At the r2SCAN+rVV10 level, the ligand transfer F* + CCl4 → Cl* + CFCl3, which hands Cl to a top Zr atom (originally bonded to 5 F and 3 O) on fluorinated monoclinic ZrO<sub>2</sub>(-111) surface at a F coverage of 18.0 nm⁻² (1.33 nm² slab cell) (remark: other bonds change too; the product has a lower form; the starting site has a lower form; the surface is metastable, as it has a lower form) shows a d(Cl–Zr) of the new bond in the product of 2.60 Å.